Calculated properties

A (001)-oriented surface of Sr2Ag in #12 (22.5 Å film) was studied in PET-OMat-S (machine-learned potential), where its E_surf equals 0.30 J/m².
A (100)-oriented surface of La5Ir2Zn5 in #12 (17.2 Å film) was studied in PET-OMat-S (machine-learned potential), where its E_surf equals 0.79 J/m².
Within r²SCAN, a (100)-oriented surface of BaEu2NiO5 in #71 (5.7 Å film) is found to have an E_surf of 1.39 J/m².
A (110)-oriented surface of Mg3Sc4Cu in #123 (4.6 Å film) was studied in r²SCAN, where its E_surf equals 1.13 J/m².
A (100)-oriented surface of Nb8Ni in #139 (14.3 Å film) was studied in HISS (remark: doubtful: it includes the strain energy of another functional's geometry), where its E_surf equals 2.78 J/m².
The (001) surface of LaRhGe in C2/m (10.4 Å film) was studied in r²SCAN, where its E_surf equals 0.86 J/m².
Within r²SCAN, a (001)-oriented surface of michenerite (PdBiTe) (10.0 Å film) is found to have an E_surf of 0.44 J/m².
Within optPBE-vdW, a (11-20)-oriented surface of RhNi2Te6 in #162 (13.4 Å film) (remark: doubtful: it includes the strain energy of another functional's geometry) is found to have an E_surf of 0.65 J/m².
A (110)-oriented surface of Al2GeTe in #122 (10.5 Å film) was studied in MS-PBEl (remark: doubtful: it includes the strain energy of another functional's geometry), where its E_surf equals 0.63 J/m².
A (111)-oriented surface of Mg2Rh6C in #225 (9.0 Å film) was studied in r²SCAN, where its E_surf equals 1.95 J/m².
Within HSE, a (100)-oriented surface of Zr4NiGe in #97 (13.0 Å film) (remark: doubtful: it includes the strain energy of another functional's geometry) is found to have an E_surf of 2.09 J/m².
A (11-20)-oriented surface of cubic tin monotelluride (8.9 Å film) was studied in r²SCAN (remark: doubtful: it includes the strain energy of another functional's geometry), where its E_surf equals 0.21 J/m².
Within DFT-LDA, a (100)-oriented surface of BaZn2AlGe in #107 (8.9 Å film) (remark: doubtful: it includes the strain energy of another functional's geometry) is found to have an E_surf of 1.14 J/m².
Within HISS, a (101)-oriented surface of Rh4CoAl5 in #123 (11.6 Å film) (remark: doubtful: it includes the strain energy of another functional's geometry) is found to have an E_surf of 2.92 J/m².
Within GGA-PBEsol, a (110)-oriented surface of MgLaCuZn in #216 (4.9 Å film) is found to have an E_surf of 1.01 J/m².
Within GGA-PBEsol, the (010) surface of GaAl3P2Sb2 in Cm (10.3 Å film) is found to have an E_surf of 0.67 J/m².
Within DFT-LDA, a (11-20)-oriented surface of CaAu2AgZn2 in #164 (8.9 Å film) (remark: doubtful: it includes the strain energy of another functional's geometry) is found to have an E_surf of 1.49 J/m².
Within SevenNet-0 (machine-learned potential), a (11-20)-oriented surface of KRuTeO6 in #149 (5.2 Å film) (remark: not the ground state) is found to have an E_surf of 0.46 J/m².
Within HSE, the (100) surface of Ca2ScCu9 in C2/m (4.1 Å film) (remark: doubtful: it includes the strain energy of another functional's geometry) is found to have an E_surf of 0.95 J/m².
Within r²SCAN, a (100)-oriented surface of YCo2Si2 in #139 (7.7 Å film) is found to have an E_surf of 2.32 J/m².
The (11-20) surface of ZnSe in R3m (8.0 Å film) was studied in r²SCAN, where its E_surf equals 0.39 J/m². Experiment gives ZnSe (F-43m) a surface energy of 0.6 J/m² ((110) face, fracture energy, fracture experiments).
Within MACE-MPA-0 (machine-learned potential), a (100)-oriented surface of Pd4Ag3Ga in #139 (10.4 Å film) is found to have an E_surf of 1.02 J/m².
Within GGA-PBEsol, a (001)-oriented surface of Au3InSb2 in #139 (8.6 Å film) is found to have an E_surf of 0.32 J/m².
A (110)-oriented surface of ScCuSnS3 in #36 (3.6 Å film) was studied in r2SCAN+SOC (remark: doubtful: it includes the strain energy of another functional's geometry), where its E_surf equals 0.47 J/m².
Within HISS, a (110)-oriented surface of inverse Heusler Mn2CoGa in #216 (6.0 Å film) (remark: doubtful: it includes the strain energy of another functional's geometry) is found to have an E_surf of 1.01 J/m².
Within r²SCAN, a (11-20)-oriented surface of AgZn2Ga in #160 (8.7 Å film) (remark: doubtful: it includes the strain energy of another functional's geometry) is found to have an E_surf of 0.74 J/m².
A (100)-oriented surface of Ti4CoCu3 in #107 (10.7 Å film) was studied in r²SCAN, where its E_surf equals 1.88 J/m².
Within GGA-PBEsol, a (110)-oriented surface of Ca4AuSnN2 in #38 (4.3 Å film) is found to have an E_surf of 0.86 J/m².
A (110)-oriented surface of zinc(II) oxide in #108 (13.5 Å film) was studied in PBEsol+U (remark: doubtful: it includes the strain energy of another functional's geometry), where its E_surf equals 1.04 J/m².
A (110)-oriented surface of Ba2SrMg in #99 (6.0 Å film) was studied in MACE-MPA-0 (machine-learned potential), where its E_surf equals 0.30 J/m².
A (110)-oriented surface of Zr5TiZn4 in #123 (9.2 Å film) was studied in HSE (remark: doubtful: it includes the strain energy of another functional's geometry), where its E_surf equals 1.75 J/m².
Within HSE, the (100) surface of GaTaO4 in C2/m (12.0 Å film) is found to have an E_surf of 1.82 J/m².